Compound  System  Theory  Remark  Site-projected s spin magnetisation (PAW sphere) [electrons]  p-projected spin density integrated over the atomic PAW sphere [electrons]
amorphous InGaZnO4  O atom (neighbours Ga at 1.87 Å (which has 4 O), Zn at 1.97 Å (4 O), Zn at 2.18 Å (3 O), In at 2.18 Å (4 O); 2.68 Å from the defect) at an O vacancy holding one H (charge 0; as H on metal; the missing O was bonded to 1 In and 3 Zn; nearest metals Zn at 1.7 Å, Zn at 1.9 Å, Zn at 2.6 Å, In at 2.7 Å and Ga at 3.2 Å)  LAK on r2SCAN geometries  a learned potential made the glass; this form is never the stable one in HSE06  0.007  0.061